DFT results

crystal  symmetry  case  method  remark  result
BeTe  F-43m  -2% uniaxial strain along [111]  GFN1-xTB (tight binding)  -  strain energy per atom 4.734 meV/atom; longitudinal stress in uniaxial tension (+) or compression (−) -3.517 GPa
LiNbO2  P63/mmc  +1.5% biaxial strain in the (0001) plane  DFT (LDA)  -  strain energy per atom 7.042 meV/atom; average in-plane stress (σ$_{xx}$ + σ$_{yy}$)/2 (tensile > 0) 8.281 GPa
rock-salt SrTe  Fm-3m  -1% uniaxial strain along [001]  DFT-PBEsol  -  strain energy per atom 1.035 meV/atom; longitudinal stress in uniaxial tension (+) or compression (−) -0.896 GPa
tetragonal yttrium dicarbide  -  +1.5% [001]/[100] shear strain  MACE-MPA-0 (machine-learned potential)  -  strain energy per atom 0.076 meV/atom; shearing stress (τ) 0.115 GPa
α-titanium  P6$_{3}$/mmc, no. 194  +1.6% equibiaxial strain in (0001), other strain components zero  GFN1-xTB (tight binding)  -  strain energy per atom 11.48 meV/atom; average in-plane stress (σ$_{xx}$ + σ$_{yy}$)/2 (tensile > 0) 5.465 GPa
Be (beryllium)  P6$_{3}$/mmc, no. 194  +2.4% [0001] uniaxial strain, lateral dimensions fixed  DFT-PBEsol  doubtful  strain energy per atom 5.410 meV/atom
CsAu (caesium auride)  Pm$\bar{3}$m, no. 221  uniaxial strain ε = -3.6% along [001]  MACE-MPA-0 (machine-learned potential)  -  strain energy per atom 2.836 meV/atom; longitudinal stress in uniaxial tension (+) or compression (−) -0.608 GPa
B2 AuZn  Pm$\bar{3}$m, no. 221  +1.6% equibiaxial strain in (001), other strain components zero  CHGNet 0.3.0 (machine-learned potential)  -  strain energy per atom 4.960 meV/atom; average in-plane stress (σ$_{xx}$ + σ$_{yy}$)/2 (tensile > 0) 2.929 GPa
Al2PAs  P-4m2  +1.5% biaxial strain in the (001) plane  RPBE  -  strain energy per atom 3.507 meV/atom; average in-plane stress (σ$_{xx}$ + σ$_{yy}$)/2 (tensile > 0) 1.642 GPa
MgZnO2  P-6m2  -3% biaxial strain in the (0001) plane, other dimensions held  rigid-ion Morse (force field)  -  strain energy per atom 24.75 meV/atom; average in-plane stress (σ$_{xx}$ + σ$_{yy}$)/2 (tensile > 0) -13.27 GPa
Al1 In1 N2  R3m, no. 160  -1% (0001) biaxial strain  PET-MAD-S 1.6 (machine-learned potential)  -  strain energy per atom 2.984 meV/atom; average in-plane stress (σ$_{xx}$ + σ$_{yy}$)/2 (tensile > 0) -3.768 GPa
As2 B1 Ga1  P$\bar{4}$m2, no. 115  -2.4% (001) biaxial strain  DFT (LDA)  -  strain energy per atom 12.65 meV/atom; average in-plane stress (σ$_{xx}$ + σ$_{yy}$)/2 (tensile > 0) -4.966 GPa
wurtzite zinc telluride  P6$_{3}$mc, no. 186  uniaxial strain ε = +2.4% along [0001]  PET-OMAD-S+D3(BJ) (machine-learned potential)  -  strain energy per atom 4.209 meV/atom; longitudinal stress in uniaxial tension (+) or compression (−) 2.080 GPa
L12 MgAg3  Pm-3m  -0.8% biaxial strain in the (001) plane  DFT-r2SCAN  doubtful  strain energy per atom 0.434 meV/atom
2H-SiC  P63mc  +4.5% biaxial strain in the (10-10) plane  GFN1-xTB (tight binding)  -  strain energy per atom 61.09 meV/atom; average in-plane stress (σ$_{xx}$ + σ$_{yy}$)/2 (tensile > 0) 18.01 GPa
wurtzite BP  P63mc  +2% biaxial strain in the (0001) plane, other dimensions held  GFN1-xTB (tight binding)  -  strain energy per atom 12.43 meV/atom; average in-plane stress (σ$_{xx}$ + σ$_{yy}$)/2 (tensile > 0) 7.947 GPa
Ge1 S1 Se1 Sn1  R3m, no. 160  -1.5% (0001) biaxial strain  RPBE  -  strain energy per atom 2.658 meV/atom; average in-plane stress (σ$_{xx}$ + σ$_{yy}$)/2 (tensile > 0) -1.091 GPa
tetragonal calcium acetylide  -  uniaxial strain ε = +1.5% along [110]  DFT-r2SCAN  -  strain energy per atom 1.059 meV/atom; longitudinal stress in uniaxial tension (+) or compression (−) 1.490 GPa
ZrPtGe  F-43m  -2% biaxial strain in the (111) plane  MACE-MPA-0 (machine-learned potential)  -  strain energy per atom 14.01 meV/atom; average in-plane stress (σ$_{xx}$ + σ$_{yy}$)/2 (tensile > 0) -5.744 GPa
GaBPSb  P3m1  +1.5% biaxial strain in the (0001) plane  MACE-MPA-0+D3(BJ) (machine-learned potential)  -  strain energy per atom 5.417 meV/atom; average in-plane stress (σ$_{xx}$ + σ$_{yy}$)/2 (tensile > 0) 2.906 GPa
delta-AuSn  P6$_{3}$/mmc, no. 194  +3% (11$\bar{2}$0) biaxial strain  DFT-r2SCAN  doubtful  strain energy per atom 10.68 meV/atom
half-Heusler TiCoSb  F-43m  -1.2% biaxial strain in the (001) plane  WC  -  strain energy per atom 4.904 meV/atom; average in-plane stress (σ$_{xx}$ + σ$_{yy}$)/2 (tensile > 0) -3.985 GPa
cubic ReO3  Pm-3m  -3% biaxial strain in the (111) plane  SevenNet-0 (machine-learned potential)  -  strain energy per atom 24.60 meV/atom; average in-plane stress (σ$_{xx}$ + σ$_{yy}$)/2 (tensile > 0) -9.810 GPa
HT-lithium cobaltate  -  -3% equibiaxial strain in (10$\bar{1}$0), other strain components zero  WC  -  strain energy per atom 17.45 meV/atom; average in-plane stress (σ$_{xx}$ + σ$_{yy}$)/2 (tensile > 0) -12.64 GPa